GaInNAs (11-20) in P3m1, #156 (7.5 Å film) was studied in PET-OMAD-S (machine-learned potential), where its E_surf equals 0.53 J/m2.
The (100) surface of KIn4 in I4/mmm (7.4 Å film) was studied in LDA (remark: doubtful: it includes the strain energy of another functional's geometry), where its E_surf equals 0.57 J/m2.